Benchmark for CsCl-type TlCl

Longitudinal speed of sound. Calculations give 2.61 km/s with r²SCAN+rVV10, 2.219 km/s with GGA-PBE, 2.491 km/s with GGA-PBEsol, 2.384 km/s with PET-MAD-S 1.6 (machine-learned potential), 2.687 km/s with LDA and 2.423 km/s with PET-OMAD-S (machine-learned potential). Experiment gives 2.276 km/s (CsCl type, 300 K, Hill average from single-crystal constants, ultrasonic pulse), 2.271 km/s (CsCl type, 298 K, Hill average from single-crystal constants, ultrasonic pulse) and 2.26 km/s (298 K).

Static dielectric constant. Calculations give 62.7 with r²SCANh, 54.3 with r²SCAN+D4, 39.2 with r²SCAN+rVV10, 57.7 with GGA-PBEsol, 65.8 with HSEsol, 43.8 with LDA and 61.2 with r²SCAN. Measurements give 31.9 (cubic, at 2 MHz), 32, 32.2 (293 K, at 1-100 kHz) and 32.7 (cubic).

Formation energy. Calculations give -1.086 eV/atom with r²SCAN, corrected for spin-orbit coupling, -1.049 eV/atom with LDA, -1.185 eV/atom with optB88-vdW, -1.16 eV/atom with RPA, on the r²SCAN+rVV10 structure, -1 eV/atom with GGA-PBE, -1.055 eV/atom with PBE0, -1.273 eV/atom with vdW-DF2, -1.034 eV/atom with HSE06, -1.371 eV/atom with LAK, -1.176 eV/atom with r²SCAN, -1.158 eV/atom with rVV10, -1.188 eV/atom with r²SCAN-L, -0.963 eV/atom with GGA-PBEsol and -1.181 eV/atom with r²SCANh. Experiment gives -49.37 kcal/mol, or -1.07 eV/atom (formation enthalpy, 298 K), -204.1 kJ/mol, or -1.058 eV/atom (formation enthalpy, 298 K), -204 kJ/mol, or -1.06 eV/atom (formation enthalpy, cubic, 298 K) and -204.9 kJ/mol, or -1.062 eV/atom (formation enthalpy, 298 K).

Shear modulus. Calculations give 11.5 GPa with rVV10, 8.87 GPa with PBE0, 14 GPa with LDA, 10.93 GPa with PET-OMAD-S (machine-learned potential), 8.19 GPa with vdW-DF2, 11.7 GPa with GGA-PBEsol, 11.2 GPa with r²SCAN, 12.8 GPa with vdW-DF-cx, 11.2 GPa with r²SCANh, 10.81 GPa with PET-MAD-S 1.6 (machine-learned potential), 4.32 GPa with BLYP, 8.47 GPa with HSE06, 12.4 GPa with revTPSS and 7.77 GPa with GGA-PBE. In the lab it is 9 GPa.

Cohesive energy. Calculations give 3.02 eV/atom with AFQMC on cohesion (with the RPA's size correction), 2.85 eV/atom with RPA, on the r²SCAN+rVV10 structure, 3.01 eV/atom with AFQMC, on the r²SCAN+rVV10 structure, 3.05 eV/atom with r²SCAN+rVV10 and 2.87 eV/atom with r²SCAN. Experiment gives 121.7 kcal/mol, or 2.639 eV per atom.

Electron mass. Calculations give 0.213 m_e with PW91, 0.25 m_e with r²SCAN+rVV10, 0.218 m_e with GGA-PBE, 0.208 m_e with GGA-PBEsol, 0.251 m_e with r²SCAN, 0.231 m_e with MS2 and 0.182 m_e with LDA. Measurements give 0.56 m_e (polaron mass, cyclotron resonance).